clean TiN(100) slab versus an a-Si₃N₄ slab with mixed termination (4.3 NH₂ + 4.3 NH per nm²), initial uptake of tricarbonyl(2,3-dimethylbutadiene)ruthenium after the inhibitor butanal (100 Pa; a full layer wherever it stays), p_precursor = 10 Pa by transition-state theory on rev-vdW-DF2//r2SCAN+rVV10 (no better than guessing on published processes) (remark: this method missed its lab check on sticking probabilities; first steps on ideal surfaces, not a film's selectivity; one patch of a glass that a learned potential made; the limits are for a further step that takes 1 s or no time; the slab has a lower form; this approach missed its lab check on selectivity; uptake on TiN(100) is rough) -> lower limit of the base-10 logarithm of the rate of uptake on TiN(100) relative to that on Si₃N₄ at 150 °C -23.7, lower limit of the base-10 logarithm of the rate of uptake on TiN(100) relative to that on Si₃N₄ at 250 °C -19.8, lower limit of the base-10 logarithm of the rate of uptake on TiN(100) relative to that on Si₃N₄ at 350 °C -17.1, upper limit of log10 of the uptake rate on TiN(100) over that on Si₃N₄ at 150 °C -22.4, upper limit of log10 of the uptake rate on TiN(100) over that on Si₃N₄ at 250 °C -18.6, upper limit of log10 of the uptake rate on TiN(100) over that on Si₃N₄ at 350 °C -16.0